Computed values

Calculations on a V_Mg^{0} center (site 3 of 3) in tetragonal Zn4CuMg5 (space group P4/mmm) (40-atom supercell) with DFT (PBEsol) yield a density of states within about 0.4 eV of the Fermi level of 0.326 states/eV per atom.

Calculations on the monoclinic NiFeSe4(001) surface (space group P2_1/c) (11.5 Å slab) with r2SCAN meta-GGA (remark: doubtful) yield a work function of 4.8 eV.